DFT results

PET-MAD-S 1.6 (machine-learned potential) predicts that Zn3MgSTe3 (Amm2) has a Voigt–Reuss–Hill shear modulus of 20.93 GPa, an aggregate Young's modulus Y (VRH) of 54.65 GPa, a VRH Poisson's ratio of 0.305, a longitudinal sound speed in the polycrystalline material of 3.932 km s⁻¹, a transverse sound velocity vt of the polycrystalline aggregate of 2.081 km s⁻¹ and a Debye temperature ΘD from the average sound velocity of 230.1 K.
SevenNet-0 (machine-learned potential) predicts that V2IrC (R3m) has a Voigt–Reuss–Hill shear modulus of 70.35 GPa, an aggregate Young's modulus Y (VRH) of 195.7 GPa, an elastic constant C11 of 400.9 GPa, an elastic constant C12 of 255.2 GPa, an elastic constant C13 of 235.7 GPa and an elastic constant C33 of 433.8 GPa.
EAM (force field) predicts that AlPd3 (P4/mbm) (remark: doubtful) has a Voigt–Reuss–Hill shear modulus of 43.57 GPa, an aggregate Young's modulus Y (VRH) of 119.4 GPa, a frequency of the highest optical mode at Γ in the computed cell of 291.1 cm^-1, a VRH Poisson's ratio of 0.370, a longitudinal sound speed in the polycrystalline material of 4.720 km s⁻¹ and a transverse sound velocity vt of the polycrystalline aggregate of 2.143 km s⁻¹.
MACE-MPA-0 (machine-learned potential) gives Mg2HgCd3O6 (P1) a Voigt–Reuss–Hill shear modulus of 25.73 GPa, an aggregate Young's modulus Y (VRH) of 70.87 GPa, a frequency of the highest optical mode at Γ in the computed cell of 495.6 cm^-1, an energy of mixing ΔE_mix (reference states: Hg2MgO3 and Cd2MgO3, both in space group Cmc21) of 1.913 meV per atom, a VRH Poisson's ratio of 0.377 and a longitudinal sound speed in the polycrystalline material of 4.621 km s⁻¹.
PET-OMAD-S (machine-learned potential) predicts that AlGa2Te4 (I-42m) has a Voigt–Reuss–Hill shear modulus of 9.97 GPa, an aggregate Young's modulus Y (VRH) of 26.17 GPa, an elastic constant C11 of 32.27 GPa, an elastic constant C12 of 13.63 GPa, an elastic constant C13 of 21.30 GPa and an elastic constant C33 of 35.75 GPa.
MACE-MPA-0 (machine-learned potential) gives Zn5NbHf4 (P4/mmm) (remark: doubtful: the cell is unstable against strain in DFT) a Voigt–Reuss–Hill shear modulus of 38.80 GPa, an aggregate Young's modulus Y (VRH) of 104.4 GPa, an elastic constant C11 of 128.7 GPa, an elastic constant C12 of 115.6 GPa, an elastic constant C13 of 99.75 GPa and an elastic constant C33 of 129.1 GPa.
PET-OMat-S (machine-learned potential) gives Fe3MgO5 (Cmcm) (remark: not the ground state) a Voigt–Reuss–Hill shear modulus of 55.26 GPa, an aggregate Young's modulus Y (VRH) of 148.2 GPa, a frequency of the highest optical mode at Γ in the computed cell of 620.3 cm^-1, a VRH Poisson's ratio of 0.341, a longitudinal sound speed in the polycrystalline material of 6.863 km s⁻¹ and a transverse sound velocity vt of the polycrystalline aggregate of 3.376 km s⁻¹.
PET-OMat-S (machine-learned potential) gives Ru3CoMn2Ca3P6 (F222) a Voigt–Reuss–Hill shear modulus of 70.07 GPa, an aggregate Young's modulus Y (VRH) of 164.5 GPa, a frequency of the highest optical mode at Γ in the computed cell of 427.6 cm^-1, an energy of mixing ΔE_mix (reference states: CaMnRuP2 and CaCoRuP2, both in space group I-4m2) of -7.635 meV per atom, a VRH Poisson's ratio of 0.174 and a longitudinal sound speed in the polycrystalline material of 5.668 km s⁻¹.
SevenNet-l3i5 (machine-learned potential) predicts that Ru4Cr3V (Im-3m) has a Voigt–Reuss–Hill shear modulus of 47.78 GPa, an aggregate Young's modulus Y (VRH) of 134.0 GPa, a frequency of the highest optical mode at Γ in the computed cell of 231.9 cm^-1, a VRH Poisson's ratio of 0.403, a longitudinal sound speed in the polycrystalline material of 5.558 km s⁻¹ and a transverse sound velocity vt of the polycrystalline aggregate of 2.244 km s⁻¹.
MACE-MPA-0+D3(BJ) (machine-learned potential) gives Hg2GeSiP4 (I-4) a Voigt–Reuss–Hill shear modulus of 27.84 GPa, an aggregate Young's modulus Y (VRH) of 75.43 GPa, an elastic constant C11 of 116.6 GPa, an elastic constant C12 of 78.33 GPa, an elastic constant C13 of 73.37 GPa and an elastic constant C33 of 99.32 GPa.
SevenNet-0 (machine-learned potential) predicts that Bi2Sb4O8BrCl (I4/mmm) has a Voigt–Reuss–Hill shear modulus of 20.77 GPa, an aggregate Young's modulus Y (VRH) of 55.78 GPa, an elastic constant C11 of 174.2 GPa, an elastic constant C12 of 42.06 GPa, an elastic constant C13 of 26.97 GPa and an elastic constant C33 of 62.20 GPa.
SevenNet-0 (machine-learned potential) gives IrK2O4 (C2/m) a Voigt–Reuss–Hill shear modulus of 23.53 GPa, an aggregate Young's modulus Y (VRH) of 60.59 GPa, a VRH Poisson's ratio of 0.287, a longitudinal sound speed in the polycrystalline material of 3.897 km s⁻¹, a transverse sound velocity vt of the polycrystalline aggregate of 2.129 km s⁻¹ and a Debye temperature ΘD from the average sound velocity of 284.9 K.